Calculated properties

Task: estimate the transition-state theory on RPBE with r2SCAN+rVV10's prefactor result for a single W adatom on the Ta_0.75Pt_0.25 top layer of Ta(110) (remark: not checked against measurements; the added element's arrangement is assumed; the prefactor is assumed, and may be tenfold off).
Answer: per-path rate constant for adatom exchange with a surface atom at 25 °C 1.1e-05 s⁻¹, per-path rate constant for adatom exchange with a surface atom at 100 °C 0.038 s⁻¹, per-path rate constant for adatom exchange with a surface atom at 250 °C 400 s⁻¹ and per-path rate constant for adatom exchange with a surface atom at 400 °C 69000 s⁻¹

Q: What does transition-state theory on RPBE with PBEsol's prefactor give for a single aluminum adatom on aluminum (111) with manganese on a quarter of the top-layer lattice sites (remark: not checked against measurements; the adatom is metastable, as it's lower once it enters or rearranges the surface; the adatom is partly embedded, or the surface buckles under it; the added element's arrangement is assumed; the prefactor is assumed, and may be tenfold off)?
A: The per-path rate constant for adatom exchange with a surface atom at 25 °C is 1.6e+06 s⁻¹, the per-path rate constant for adatom exchange with a surface atom at 100 °C is 3.7e+07 s⁻¹, the per-path rate constant for adatom exchange with a surface atom at 250 °C is 1.4e+09 s⁻¹ and the per-path rate constant for adatom exchange with a surface atom at 400 °C is 1e+10 s⁻¹.

Q: What does transition-state theory on RPBE with r2SCAN+rVV10's prefactor give for one adsorbed Al atom on an Ag(110) substrate (remark: the same calculation in r2SCAN+rVV10 missed its lab check on barriers; the prefactor is assumed, and may be tenfold off; only a scale, as the barrier is under 3 kT)?
A: The per-path rate constant for adatom exchange with a surface atom at 250 °C is 2.5e+11 s⁻¹ and the per-path rate constant for adatom exchange with a surface atom at 400 °C is 4.3e+11 s⁻¹.

Task: estimate the transition-state theory on RPBE with r2SCAN+rVV10's prefactor result for one adsorbed Hf atom on an Pt(100) substrate (remark: the same calculation in r2SCAN+rVV10 missed its lab check on barriers; the prefactor is assumed, and may be tenfold off).
Answer: per-path rate constant for adatom exchange with a surface atom at 25 °C 57000 s⁻¹, per-path rate constant for adatom exchange with a surface atom at 100 °C 2e+06 s⁻¹, per-path rate constant for adatom exchange with a surface atom at 250 °C 1.1e+08 s⁻¹ and per-path rate constant for adatom exchange with a surface atom at 400 °C 1e+09 s⁻¹

Q: What does transition-state theory on r2SCAN+rVV10 with PBEsol's prefactor give for a single Ag adatom on Ir(110) (remark: this method missed its lab check on barriers; the program warned about an electronic state; the slab's magnetism may be an artefact; the prefactor is assumed, and may be tenfold off)?
A: The per-path rate constant for adatom exchange with a surface atom at 25 °C is 3.6e-11 s⁻¹, the per-path rate constant for adatom exchange with a surface atom at 100 °C is 1.4e-06 s⁻¹, the per-path rate constant for adatom exchange with a surface atom at 250 °C is 0.22 s⁻¹ and the per-path rate constant for adatom exchange with a surface atom at 400 °C is 170 s⁻¹.

Task: estimate the transition-state theory on r2SCAN+rVV10 result for an adsorbed Ag monomer on Cu(110) stretched biaxially by 3% (remark: not checked against measurements; the prefactor is assumed, and may be tenfold off).
Answer: per-path rate constant for adatom exchange with a surface atom at 25 °C 6700 s⁻¹, per-path rate constant for adatom exchange with a surface atom at 100 °C 320000 s⁻¹, per-path rate constant for adatom exchange with a surface atom at 250 °C 2.7e+07 s⁻¹ and per-path rate constant for adatom exchange with a surface atom at 400 °C 3.1e+08 s⁻¹